Calculated properties

Within r2SCAN+D3(BJ), Ga<sub>10</sub>Al<sub>6</sub>PSe<sub>13</sub>S<sub>2</sub> in P3m1, No. 156 (middle dopant–dopant configuration) (remark: doubtful: the reference from which the result counts may be unsound) is found to have an interaction energy of the pair (negative for attraction) of -0.338 eV.
Within SevenNet-0 (machine-learned potential), Mn<sub>6</sub>Co<sub>6</sub>WGe<sub>5</sub> (manganese cobalt tungsten germanide) in Cm, No. 8 (short dopant–dopant distance) is found to have an interaction energy of the pair (negative for attraction) of -0.741 eV.
AgPd<sub>11</sub>Cu<sub>4</sub>B<sub>2</sub> (silver palladium copper boride) in P4/mmm, No. 123 (middle dopant–dopant configuration) was studied in DFT-HSE06 (remark: doubtful: it includes the strain energy of another functional's geometry), where its interaction energy of the pair (negative for attraction) equals 0.194 eV.
Ge<sub>3</sub>Bi<sub>10</sub>Se<sub>2</sub>Te<sub>21</sub> in P3, No. 143 (short dopant–dopant distance) was studied in GAM (remark: doubtful: it includes the strain energy of another functional's geometry), where its interaction energy of the pair (negative for attraction) equals -0.259 eV.
HfIn<sub>7</sub>Bi<sub>8</sub> intermetallic in C2, No. 5 (short dopant–dopant distance) was studied in PET-OMAD-S (machine-learned potential), where its interaction energy of the pair (negative for attraction) equals -0.404 eV.
Within SOGGA, La<sub>3</sub>NiInSbS<sub>6</sub> in P1, No. 1 (middle dopant–dopant configuration) (remark: not the ground state; doubtful: it includes the strain energy of another functional's geometry) is found to have an interaction energy of the pair (negative for attraction) of -2.571 eV.
Within DFT-HSE06, Cs<sub>4</sub>In<sub>2</sub>SeCl<sub>9</sub> in Cm, No. 8 (two solute atoms far from each other) (remark: doubtful: it includes the strain energy of another functional's geometry) is found to have an interaction energy of the pair (negative for attraction) of -1.049 eV.
Rb<sub>2</sub>Sr<sub>4</sub>Bi<sub>2</sub>O<sub>9</sub>F in Pmmm, No. 47 (middle dopant–dopant configuration) was studied in DFT-r2SCAN (remark: doubtful: the cell's symmetry or starting geometry may have kept it from a lower structure), where its interaction energy of the pair (negative for attraction) equals 0.368 eV.